Q: What does ωB97X-D3(BJ) give for gaseous WO(NH2)2 (name: diamidooxotungsten)?
A: The internuclear separation R(W–O) is 1.679 angstrom, the W–N distance (center to ligand) is 1.930 angstrom, the bond angle ∠(N–W–N) is 131 ° and the N–W–O angle is 115 °.

Q: What does r2SCAN on r2SCAN+rVV10 geometries give for a Sn atom (in C8H25N4Sn; bonded to 4 N, and to 2 O of the surface) of reacted Sn(NMe2)4 (turned into C8H25N4Sn (with H from the slab, on Hf and O)) on hydroxylated monoclinic HfO2(-111) surface (2.3 terminal OH/nm², 2.3 bridging OH/nm²) (adsorbed at a surface density of 0.76 × 10¹⁴ per cm²) (remark: other products may be lower)?
A: The atoms-in-molecules (AIM) charge on Sn in the ground state is 2.23 e, the final-state partial charge on Sn from Bader analysis, including the charge of the core hole is 2.40 e and the change in adsorbate Bader electron population from the ground state to the core-hole state (overestimates electron transfer) is 0.26.

Q: What does rev-vdW-DF2 give for the reaction cyclo[C(CH2CH3)(SiH3)CHCHCHCH]* → (EtCp)* + SiH3* on Ni/Si-terminated NiSi(111) (remark: not checked against measurements)?
A: The ΔE_rxn (species adsorbed separately) is -1.17 eV.

Q: What does scalar-relativistic r2SCAN give for an isolated pair of neutral Ca and Lu atoms (lowest electronic state found)?
A: The excitation energy from the lowest to the next electron configuration found at 0.4 Å is 0.11 eV, the excitation energy from the lowest to the next electron configuration found at 0.45 Å is 0.18 eV, the excitation energy from the lowest to the next electron configuration found at 0.5 Å is 0.12 eV, the excitation energy from the lowest to the next electron configuration found at 0.6 Å is 0.15 eV, the excitation energy from the lowest to the next electron configuration found at 0.7 Å is 0.16 eV and the excitation energy from the lowest to the next electron configuration found at 0.8 Å is 0.30 eV.

Q: What does r2SCAN+rVV10 give for pyridine adsorbed on fluorinated β-Ga2O3(010), with 2.9 terminal F and 8.7 bridging F per nm² (0.73 intact molecules per nm²) (remark: the surface is metastable, as it has a lower form)?
A: The net QTAIM charge of the adsorbate is 0.24 e and the adsorption-induced vacuum level shift is -1.32 eV.

Task: estimate the LAK on r2SCAN geometries result for an O atom (of a hydroxyl; neighbours In at 2.31 Å (which has 4 O), In at 2.40 Å (6 O), In at 2.46 Å (7 O), In at 2.57 Å (6 O); H at 0.976 Å; 0.98 Å from the defect) at interstitial H (charge -1; as a hydroxyl; nearest metals Zn at 2.3 Å, In at 2.5 Å, In at 2.6 Å, In at 2.7 Å and In at 2.9 Å) in amorphous InGaZnO4 (cooled at 270 K/ps) (remark: such values missed their lab check; a learned potential made the glass; metals trap two of the electrons, and in HSE06 such forms are almost never as stable as charge +1).
Answer: ¹⁷O C_Q -5.43 MHz and quadrupolar asymmetry 0.27

Q: What does HISS give for interstitial F in amorphous Ga-Zn-O with an Ga/Zn atomic ratio of 1/2 (site of a threefold-coordinated fluoride anion at charge -1, F–Zn distances of 2.04, 2.07 and 2.23 Å, Fermi energy at the conduction band edge, with respect to ½F2) (remark: a learned potential made the glass; not checked against measurements; one site in one model)?
A: The ΔE_f (charge -1) is -4.20 eV.

Task: estimate the ωB97M-V/C-PCM//B3LYP-D4 result for the aqueous cleavage of the Ge-H bond of GeH(GeH3)2-H (a cluster model of germanium) by HF (6 further explicit waters, etchant at 1 mol/L, direct path with no adduct) (remark: this method missed its lab check; the change with temperature is unreliable; ωB97M-V's barriers for Ge and SiGe are far above those from measured etch rates).
Answer: log10 of the reaction rate per bond in 1/s from the Eyring equation at 80 °C with 1 M etchant -11.2

Q: What does binary-encounter-Bethe (BEB) theory on Hartree-Fock orbitals with an ωB97M-V threshold give for gaseous CdH (name: cadmium monohydride) (remark: not checked against measurements)?
A: The peak value of the total electron ionisation cross-section Q_ion is 5.12 Å² and the E(σ_max) for electron-impact ionization is 65 eV.

Task: estimate the r2SCAN+rVV10 result for the etch step (*Si)(*SiH)2SiF + HCl(g) → (*Si)(*SiH)SiClF + *SiH2 (HCl breaking the Si-Si chain bond) on Si(110), with one H on each top Si atom (1.25 nm² cell).
Answer: barrier ZPE correction (referenced to the adsorbed initial state) -0.05 eV, ΔZPE (separated reactants → TS) -0.01 eV, ZPE correction to E_ads (before reaction) 0.04 eV and ΔZPE of reaction, from isolated reactants to product 0.07 eV

Q: What does HSE06 give for wurtzite Ga0.75Sc0.25N with 8.33% Lu on the cation sublattice (0 GPa, Ga32Sc12Lu4N48 quasirandom supercell, single configuration) (remark: not checked against measurements)?
A: The thickness-extensional coupling factor squared, k_t² is 11.1 %.

Task: estimate the transition-state theory on r2SCAN+rVV10 result for the reaction Mo(NMe2)4 → Mo(NMe2)3* + NMe2* (Mo(NMe2)4 = tetrakis(dimethylamido)molybdenum) at a full inhibitor layer of (dimethylamino)trimethylsilane (bound by SiMe3(NMe2) → SiC5H14N* + ½ H2; 2.0 per nm²) on pristine Mo(110) (lateral cell area 1.54 nm², under 10 Pa of gas) (remark: not checked against measurements; a structure isn't fully relaxed; from a constrained structure, not a true saddle; the final products' energy is unknown; the inhibitors move aside, over an unknown barrier; the top may be a constrained point on the way into the layer; with estimated vibrations).
Answer: lg(r_net / s⁻¹) per site, competing pathways excluded, T = 150 °C -33.6, lg(r_net / s⁻¹) per site, competing pathways excluded, T = 250 °C -28.1 and lg(r_net / s⁻¹) per site, competing pathways excluded, T = 350 °C -24.4